According to PBE0-D3(BJ), the gas-phase reaction SiMe3(NH2) → SiMe3 + NH2 has a reactant Si-N distance to the leaving group of 1.732 angstrom, a sum of Wiberg-Mayer bond orders to the leaving ligand of 0.88, a relaxed bond force constant k_relaxed for the bond that dissociates of 368 N/m, a Σq_Bader over the atoms of the leaving ligand, reactant state of -0.79 e and a De (frozen fragment geometries) of 453 kJ mol⁻¹.
According to PBE0-D3(BJ), the gas-phase reaction Si(NMe2)(OH)3 → Si(OH)3 + NMe2 has a reactant Si-N distance to the leaving group of 1.697 angstrom, a sum of Wiberg-Mayer bond orders to the leaving ligand of 0.84, a relaxed bond force constant k_relaxed for the bond that dissociates of 446 N/m, a Σq_Bader over the atoms of the leaving ligand, reactant state of -0.77 e and a De (frozen fragment geometries) of 425 kJ mol⁻¹.